Simulation summary

[PBEsol+U] DyVO4 (I41/amd): largest local magnetic moment (spin contribution) = 4.922 μB; vs lab value: ordered moment = 9 μB (for Dy, 1.85 K)
[PBEsol+DMFT] Cr2Fe4CoRu (P-4m2, No. 115), superlattice with 1/1 periodicity: maximum long-time d-shell magnetic moment in the paramagnetic phase = 0.745 μB, largest instantaneous d-shell magnetic moment = 2.053 μB, quasiparticle mass enhancement = 1.758
[PET-OMat-S (machine-learned potential)] K2BrCl (P4/mmm), 1 + 1 superlattice: average volume per atom = 35.3 Å^3/atom
[SevenNet-0 (machine-learned potential)] TaIr5 (Cmmm, No. 65): compression modulus = 338 GPa
[TM] Mo2CoNi (Pmm2): electronic density of states near the Fermi level (within about 0.4 eV) = 0.871 states/eV per atom
[HSE06 hybrid DFT] MgZnSe2 (Cmmm), 1 + 1 superlattice: calculated bandgap energy = 2.90 eV
[PBEsol+SOC] SmInTe2 (R-3m, No. 166): electronic density of states near the Fermi level (within about 0.4 eV) = 2.141 states/eV per atom, largest local magnetic moment (spin contribution) = 5.353 μB, maximum magnitude of the site-projected orbital moment = 2.077 μB
[r2SCAN meta-GGA] Zr4Mn (I4/m, No. 87): electronic density of states near the Fermi level (within about 0.4 eV) = 1.020 states/eV per atom
[HISS] ordered Ta0.5Nb0.5N (Pmma, No. 51), superlattice with 1/1 periodicity: electronic density of states near the Fermi level (within about 0.4 eV) = 0.109 states/eV per atom
[DFT (PBEsol)] CrFePt6 (P4/mmm, No. 123), superlattice with 1/1 periodicity: magnetization M = 0.89 Bohr magnetons per atom
[r2SCAN+D3(BJ)] NbWS4 (R-3m, No. 166), superlattice with 1/1 periodicity: electronic density of states near the Fermi level (within about 0.4 eV) = 0.429 states/eV per atom
[PET-MAD-S 1.6 (machine-learned potential)] Ba2Ga6SiGe (Aem2, No. 39), superlattice with 2/2 periodicity: ΔH_f = -0.45 eV atom⁻¹